Simulation summary

With r2SCAN+rVV10, we obtain for a free-standing (100) film of 6 cation layers cut from cubic (fluorite, Fm-3m) CeO2 (in-plane lattice relaxed, with areas as cut, bare) (remark: not checked against measurements) a layer-averaged bond length for cation layer 1 (layer 1 outermost, both faces averaged) of 2.243 Å, a layer-averaged bond length for cation layer 2 (layer 1 outermost, both faces averaged) of 2.339 Å and a layer-averaged bond length for cation layer 3 (layer 1 outermost, both faces averaged) of 2.339 Å.

With r2SCAN+rVV10, we obtain for a freestanding anatase (I41/amd) TiO2 (100) slab with 8 cation layers (2 by 1 cell, top and bottom faces each with 3 × (peroxidic O added) per 72 Å² cell) (remark: not checked against measurements) a layer-averaged bond length for cation layer 1 (layer 1 outermost, both faces averaged) of 1.929 Å, a layer-averaged bond length for cation layer 2 (layer 1 outermost, both faces averaged) of 1.961 Å, a layer-averaged bond length for cation layer 3 (layer 1 outermost, both faces averaged) of 1.941 Å and a layer-averaged bond length for cation layer 4 (layer 1 outermost, both faces averaged) of 1.946 Å.

With r2SCAN+rVV10, we obtain for a (110)-cut slab of B1-AlN (Fm-3m) with 10 cationic layers and vacuum on both sides (cell: 2×2, cell area: 46 Å², HF uptake: 2 per face per cell) (remark: not checked against measurements) a layer-averaged bond length for cation layer 1 (layer 1 outermost, both faces averaged) of 1.886 Å, a layer-averaged bond length for cation layer 2 (layer 1 outermost, both faces averaged) of 2.003 Å, a layer-averaged bond length for cation layer 3 (layer 1 outermost, both faces averaged) of 2.014 Å, a layer-averaged bond length for cation layer 4 (layer 1 outermost, both faces averaged) of 2.014 Å and a layer-averaged bond length for cation layer 5 (layer 1 outermost, both faces averaged) of 2.015 Å.